compound	space group	case	theory	remark	result	expt.
HfFe2Al	Immm, #71	-	DFT (PBEsol)	-	total magnetic moment per atom 0.22 Bohr magnetons per atom	-
SrMnF5	C2/c, #15	Mn-site Cd, 1 in every 4 substituted	DFT (r2SCAN)	not the ground state	theoretical widest DOS gap near the Fermi level EF 0.911 eV; theoretical energy gap between occupied and unoccupied states 0.250 eV	-
Bi5Sb7	Cm	(010) surface, 13.2 Å film	DFT (PBEsol)	doubtful: the cells may differ in a second way, such as a distortion that only some of them made, so their differences needn't come from the stated change	electron affinity 4.23 eV	-
montroydite (HgO)	Pnma	Mn substituting for Hg, 1 in 16	r2SCAN+rVV10	doubtful	ΔE_sub -2.61 eV	-
β-Sr2SiO4	P21/c	-	DFT (r2SCAN)	-	theoretical electronic band gap 5.37 eV	-
Mo2SSe2Te	Cm	As substituting for Te (site 2 of 2), 1 in 4	r2SCAN+D3(BJ)	-	lattice parameter a 26.51 Å; lattice parameter b 3.320 Å; c-axis lattice parameter 5.749 Å; mean distance between the dopant and its 3 nearest neighbours 2.529 Å; ΔV/V (per-atom volumes) -2.803 %	-
hexagonal Cs2NaGaF6	-	Na-site Hg, 1 in every 4 substituted	BEEF-vdW	doubtful: the moment doesn't fit the electron count, so bands are partly filled on this k-mesh	net spin magnetisation per cell 0.875 Bohr magnetons; highest spin magnetic moment among all atomic sites 0.402 Bohr magnetons	-
Sr5Al6	P-6m2, #187	Sr-site La (14-fold site), 1 in every 20 substituted	PET-OMat-S (machine-learned potential)	-	ΔE_sub -0.59 eV	-
TiWB2	Amm2, #38	neutral Ti antisite on the W site, periodic cell with 28 atoms	DFT (r2SCAN)	-	mean outward relaxation of the nearest neighbours around the defect 0.001 Å; maximum change in position of a host atom 0.025 Å	-
Zr3C2Sn MAX phase	-	Zr-site Hf (3-fold site), 1 in every 18 substituted	DFT (r2SCAN)	-	electronic density of states near the Fermi level (within about 0.4 eV) 0.263 states/eV per atom	-
Ti3In2	R-3m, #166	(10-11)-oriented surface, 7.8 Å slab	hybrid DFT (HSE06)	-	theoretical electronic band gap 0.00 eV	-
Zr5In	Cmmm, #65	(1 0 0)-oriented surface, 8.8 Å slab	HSE12s	doubtful: it includes the strain energy of another functional's geometry	surface energy 1.63 J/m2	-
SnGe3S2Te2	Pm	Al substituting for Ge (next to 1 S), 1 in 12	DFT (PBEsol)	-	theoretical energy gap between occupied and unoccupied states 0.000 eV	-
Ba2LaAu	P4mm, #99	Au-site Ga, 1 in every 8 substituted	MACE-MPA-0 (machine-learned potential)	-	ΔE_sub 0.62 eV	-
In3Te	P4/mmm, #123	(1 1 0)-oriented surface, 8.3 Å slab	hybrid DFT (HSE06)	doubtful: it includes the strain energy of another functional's geometry	surface energy 0.26 J/m2	-
AgGaO2	Pna2_1, #33	O-site P (3-fold site), 1 in every 16 substituted	hybrid DFT (HSE06)	-	theoretical widest DOS gap near the Fermi level EF 0.952 eV; theoretical energy gap between occupied and unoccupied states 0.952 eV; net spin magnetisation per cell 1 Bohr magnetons; highest spin magnetic moment among all atomic sites 0.293 Bohr magnetons	undoped AgGaO2 (β, Pna21): band gap 2.1 eV
Pd2Au3Sn2	C2/m	(100) surface, 9.2 Å film	DFT (r2SCAN)	doubtful	electronic density of states near the Fermi level (within about 0.2 eV) 0.267 states/eV per atom	-
Ti10AuSb5	C2, #5	-	HSE12s	-	electronic density of states near the Fermi level (within about 0.4 eV) 0.556 states/eV per atom	-
GdCd2	P6/mmm, #191	(11-20)-oriented surface, 4.9 Å slab	DFT (r2SCAN)	-	E_vac − EF 3.98 eV	-
Ti3InS6	R-3	neutral In vacancy, 40-atom cell	DFT (r2SCAN)	-	electronic density of states near the Fermi level (within about 0.4 eV) 0.377 states/eV per atom	-
Mg2ZnO3	P4/nmm	(001) surface, 12.7 Å film	PBEsol+D3(BJ)	-	electron affinity 3.00 eV	-
Rb2Na3Br5	C2/m, #12	(0 1 0)-oriented surface, 4.5 Å slab	DFT-LDA	-	electron affinity 1.38 eV	-
Zr3N2	Immm, #71	(0 1 0)-oriented surface, 9.0 Å slab	HISS	-	theoretical electronic band gap 0.00 eV	-
α-BaCu2Se2	-	(0 0 1)-oriented surface, 10.6 Å slab	DFT (r2SCAN)	-	surface energy 0.63 J/m2	-
davemaoite (CaSiO3)	Pm-3m, #221	Si-site Re, 1 in every 8 substituted	DFT (r2SCAN)	-	ΔE_sub 5.46 eV	-
WAl5	P6_322, #182	W-site Zn, 1 in every 8 substituted	DFT (PBEsol)	doubtful	ΔE_sub 2.09 eV	-
Na4GaI5	C2/m	-	r2SCAN+SOC	-	theoretical electronic band gap 3.42 eV	-
BaVN3	Cmcm, #63	(1 0 0)-oriented surface, 8.5 Å slab	DFT (r2SCAN)	-	electronic density of states near the Fermi level (within about 0.2 eV) 0.332 states/eV per atom; spin polarization near the Fermi level 10.52 %; highest spin magnetic moment among all atomic sites 0.901 Bohr magnetons	-
In3AlP2As2	C2	neutral Al-on-As antisite, 32-atom cell, from the pure elements	PET-OMat-S (machine-learned potential)	-	defect formation energy 2.51 eV	-
Ni3Si	Pm-3m	Pd substituting for Si, 1 in 8	hybrid DFT (HSE06)	-	electronic density of states near the Fermi level (within about 0.4 eV) 0.283 states/eV per atom; spin polarization near the Fermi level 10.75 %; net spin magnetisation per cell 6.166 Bohr magnetons; highest spin magnetic moment among all atomic sites 0.399 Bohr magnetons	-
6R-TaS2	-	Ta-site As (site 2 of 2), 1 in every 8 substituted	DFT (r2SCAN)	doubtful: it includes the strain energy of another functional's geometry	ΔE_sub 4.32 eV	-
Nb2VMo	Fm-3m, #225	(1 1 0)-oriented surface, 8.9 Å slab	DFT (PBEsol)	-	E_vac − EF 4.59 eV	-